Computed values

Crystal	Theory	Remark	λ_mfp at 295 K, from ρλ/ρ_e-ph [nm]	Current-weighted electron MFP at 295 K [nm]
AuCu3-type In3Y	PBEsol + Boltzmann transport	the same calculation in r2SCAN missed its lab check	8.77	9.76